DFT results

low-density non-crystalline InGaZnO4 (mass density 4.75 g/cm³), Zn atom (bonded to 4 O; 3.01 Å from the defect) at interstitial H (charge -1; as H on metal; nearest metals Zn at 1.6 Å, In at 2.5 Å, Zn at 2.7 Å, Zn at 3.0 Å and In at 3.1 Å) | HSE06 on r²SCAN geometries (remark: such values missed their lab check; a learned potential made the glass; usually not the lowest form at this charge; includes a lasting rearrangement of the glass) | electric quadrupole interaction constant C_Q(⁶⁷Zn) 18.2 MHz
amorphous indium zinc oxide with an atomic In:Zn ratio of 1:3, Zn atom (bonded to 4 O at 1.89 to 2.11 Å), defect-free, melt-quenched sample 2 | r²SCAN with semicore states (remark: such values missed their lab check; a learned potential made the glass) | electric quadrupole interaction constant C_Q(⁶⁷Zn) 27.7 MHz